Mn6ZnSnC2 in P4/mmm | PBEsol | density of states within about 0.2 eV of the Fermi energy 0.803 states/eV per atom | spin polarisation in the vicinity of the Fermi level -37.22 % | maximum atom-resolved spin moment 1.742 Bohr magnetons